Simulation summary

At the SevenNet-l3i5 (machine-learned potential) level, GdAgO2 (R-3m) shows a bulk modulus of 103 GPa.